| compound | symmetry | system | measured | theory | remark | formation energy [eV] |
|---|---|---|---|---|---|---|
| MgRu2Ge2 | P4/mbm | neutral magnesium antisite on the germanium site (Mg_Ge), pure-element reservoirs, 30-atom supercell | - | HSE06 hybrid DFT | doubtful: it includes the strain energy of another functional's geometry | -0.04 |
| Cu2GaAlO4 | Pmma | neutral F interstitial, 32-atom cell, from the pure elements | - | r2SCAN meta-GGA | - | -1.83 |
| MnWO4 | P-1 | neutral missing tungsten atom (v_W), pure-element reservoirs, 36-atom supercell | - | GGA-PBEsol | - | 3.98 |
| hcp Mg | - | neutral monovacancy (v_Mg), pure-element reservoirs, 36-atom supercell | Mg (hcp, P63/mmc): vacancy formation energy = 0.79 eV | r2SCAN meta-GGA | doubtful | 0.98 |
| Pd3NiSe6 | R3 | neutral Pd vacancy (site 3 of 3), 30-atom cell, from the pure elements | - | optB88-vdW | doubtful: it includes the strain energy of another functional's geometry | 1.06 |
| Sn5HgSe6 | C2/m | neutral missing tin atom (v_Sn) (site 3 of 3), pure-element reservoirs, 36-atom supercell | - | SevenNet-0 (machine-learned potential) | - | 0.34 |
| Sn2PtSe6 | P-31m | neutral interstitial fluorine (F_i), pure-element reservoirs, 27-atom supercell | - | SOGGA | doubtful: it includes the strain energy of another functional's geometry | -1.10 |
| In4GaAs5 | Cm | neutral missing arsenic atom (v_As) (site 5 of 5), pure-element reservoirs, 30-atom supercell | - | optB88-vdW | - | 2.03 |
| ScNbPd6 | P4/mmm | neutral missing niobium atom (v_Nb), pure-element reservoirs, 32-atom supercell | - | r2SCAN meta-GGA | - | 1.81 |
| NiAg2Zn5 | I4/mmm | neutral missing zinc atom (v_Zn) (13-fold site), pure-element reservoirs, 32-atom supercell | - | HSE06 hybrid DFT | doubtful: it includes the strain energy of another functional's geometry | -0.06 |
| In2Ga4As5Sb | C2 | neutral missing arsenic atom (v_As) (site 2 of 3), pure-element reservoirs, 24-atom supercell | - | r2SCAN+D3(BJ) | doubtful: it includes the strain energy of another functional's geometry | 3.04 |
| RbGaPH | P3m1 | neutral missing hydrogen atom (v_H), pure-element reservoirs, 36-atom supercell | - | HSE06 hybrid DFT | doubtful: it includes the strain energy of another functional's geometry | 0.93 |
| Hf4SSe3Te4 | Pm | neutral selenium antisite on the tellurium site (Se_Te) (site 2 of 4), pure-element reservoirs, 24-atom supercell | - | HSE06+D3(BJ) | doubtful: it includes the strain energy of another functional's geometry | -0.76 |
| Ca3Pd4Al4 | I-42m | neutral aluminum antisite on the palladium site (Al_Pd), pure-element reservoirs, 33-atom supercell | - | r2SCAN+rVV10 | doubtful: it includes the strain energy of another functional's geometry | 1.34 |
| MgLaCuGa | F-43m | neutral gallium antisite on the magnesium site (Ga_Mg), pure-element reservoirs, 32-atom supercell | - | DFT-LDA | doubtful: it includes the strain energy of another functional's geometry | 0.31 |
| Cs3CuF6 | P-1 | neutral missing cesium atom (v_Cs) (8-fold site), pure-element reservoirs, 30-atom supercell | - | r2SCAN+D4 | doubtful: it includes the strain energy of another functional's geometry | 5.73 |
| VWMoRu | F-43m | neutral molybdenum antisite on the tungsten site (Mo_W), pure-element reservoirs, 32-atom supercell | - | LAK | doubtful: it includes the strain energy of another functional's geometry | 0.04 |
| CoNi5S8 | I-4m2 | neutral sulfur interstitial (S_i), pure-element reservoirs, 28-atom supercell | - | r2SCAN+rVV10 | - | 3.15 |
| TiTaNb2N4 | P4mm | neutral niobium antisite on the titanium site (Nb_Ti), pure-element reservoirs, 32-atom supercell | - | GGA-PBEsol | - | 1.34 |
| Zr2Ti6Si7Ge | Cm | neutral missing silicon atom (v_Si) (site 1 of 5), pure-element reservoirs, 32-atom supercell | - | HSE06 hybrid DFT | doubtful: it includes the strain energy of another functional's geometry | 2.95 |
| PdIn6 | P4/mmm | neutral indium antisite on the palladium site (In_Pd), 28-atom cell, Pd-rich growth conditions | - | GGA-PBEsol | doubtful | 1.61 |
| W2S2SeTe | P3m1 | neutral missing sulfur atom (v_S) (site 2 of 4), pure-element reservoirs, 36-atom supercell | - | HSE06 hybrid DFT | doubtful: it includes the strain energy of another functional's geometry | 3.74 |
| ZrI2Cl | Amm2 | neutral iodine antisite on the chlorine site (I_Cl), pure-element reservoirs, 32-atom supercell | - | r2SCAN+D3(BJ)-ATM+SOC | doubtful: it includes the strain energy of another functional's geometry | 0.95 |
| SnSi2N4 | Cc | neutral missing tin atom (v_Sn), pure-element reservoirs, 28-atom supercell | - | r2SCAN meta-GGA | doubtful | 6.80 |
| RbHgTlCl6 | P312 | neutral interstitial oxygen (O_i), pure-element reservoirs, 27-atom supercell | - | r2SCAN+D3(BJ)-ATM | - | 0.69 |
| RuPtAl4 | R-3m | neutral ruthenium antisite on the aluminum site (Ru_Al) (4-fold site), pure-element reservoirs, 24-atom supercell | - | MS2 | doubtful: it includes the strain energy of another functional's geometry | 2.12 |
| monoclinic V6C5 | C2/m | neutral missing carbon atom (Va_C) (site 3 of 3), 33-atom cell, C-rich growth conditions | - | MACE-MPA-0 (machine-learned potential) | - | 1.12 |
| Sb2AsS2 | - | neutral missing arsenic atom (v_As) in a sheet, pure-element reservoirs, 30-atom supercell | - | HSE06 hybrid DFT | doubtful: it includes the strain energy of another functional's geometry | 1.66 |
| Ga4Al2PAs5 | R3 | neutral missing aluminum atom (v_Al) (site 2 of 2), pure-element reservoirs, 48-atom supercell | - | r2SCAN meta-GGA | - | 4.22 |
| Ba3Sc2ZrO9 | P-3m1 | neutral missing oxygen atom (v_O) (next to 2 Sc), pure-element reservoirs, 30-atom supercell | - | r2SCAN meta-GGA | - | -0.32 |
| Mg3ZnSn2O8 | Imm2 | neutral tin interstitial (Sn_i), pure-element reservoirs, 28-atom supercell | - | r2SCAN meta-GGA | - | 6.91 |
| Sr2Zn4GaSn3 | P-4m2 | neutral Sr vacancy, 30-atom cell, from the pure elements | - | PET-OMat-S (machine-learned potential) | - | 2.54 |